Calculated properties

Formula	Symmetry	Case	Functional	Strain energy [meV atom⁻¹]	Tension-positive uniaxial stress [GPa]
tetragonal barium titanium oxide	P4mm	+2.4% [110] uniaxial strain, lateral dimensions fixed	SevenNet-l3i5 (machine-learned potential)	6.618	6.436